DFT results

a parallel bilayer of CdCl2 on GaSe in AbbA BcA stacking, sites lettered from the bottom, anions in capitals, strained to a common lattice by r2SCAN+rVV10 (remark: not checked against measurements) → valence-band maximum (VBM) energy referenced to the upper vacuum level, at a fraction 0.21 of the path from Γ to K -5.964 eV, projected weight of the highest-energy valence band state on layer 1 from the bottom 97 %, projected weight of the highest-energy valence band state on layer 2 from the bottom 3 %, CBM at Γ vs. vacuum (top surface) -3.760 eV, contribution of layer 1 from the bottom to the conduction band minimum 53 %, contribution of layer 2 from the bottom to the conduction band minimum 47 %